Calculated properties

Task: estimate the r²SCAN ΔSCF on r²SCAN+rVV10 geometries result for a surface Y atom (bonded to 3 O and 3 F; 1.0 Å below the surface's top heavy atom; one of 2 alike) of fluorinated bixbyite Y2O3(111) surface (9.3 F/nm²) (remark: its lab check passed, but had no case like this; one of several forms of this termination; less sure for a transition metal in a compound).
Answer: Y 3d5/2 binding energy shift relative to the substrate peak 1.65 eV, ΔBE_initial(Y 3d5/2) vs. substrate peak 1.38 eV and final-state contribution to the Y 3d5/2 core-level shift relative to the substrate peak 0.27 eV